DFT results

1. cubic double perovskite strontium aluminum niobate, Ni_{Al} center, on 1 of 4 sublattice sites: HSE06 hybrid DFT theoretical E_gap (HOMO-LUMO) 0.000 eV, net spin magnetic moment per cell 1 Bohr magnetons, largest local magnetic moment (spin contribution) 1.198 Bohr magnetons
2. ScSe2, neutral V_{Se} center (3-fold site) in a sheet, supercell size: 36 atoms: HISS theoretical largest gap near E_F 2.819 eV, theoretical E_gap (HOMO-LUMO) 2.819 eV
3. MgCdZn5O7 (#160), neutral Cd_{Zn} center (site 3 of 5), 42-atom simulation cell, with respect to the elemental phases: MACE-MPA-0 (machine-learned potential) energy of formation 1.00 eV
4. LiYB4H16 (#111), neutral V_{H} center (site 2 of 3), supercell size: 44 atoms: PBEsol+SOC net spin magnetic moment per cell 1 Bohr magnetons, largest local magnetic moment (spin contribution) 0.292 Bohr magnetons, magnitude of the largest atomic orbital magnetic moment 0.004 Bohr magnetons